InGaZnO₄ (amorphous, quench rate = 270 K/ps), In atom (bonded to 5 O; 3.57 Å from the defect) at interstitial H (charge +1; as a hydroxyl; nearest metals Zn at 2.6 Å, In at 2.6 Å, In at 2.7 Å, Ga at 3.4 Å and Ga at 3.4 Å)
functional: LAK on r2SCAN geometries
remark: such values missed their lab check, which had only other elements; a learned potential made the glass; the sign means little, as η is near 1
QCC C_Q for In-115: 205 MHz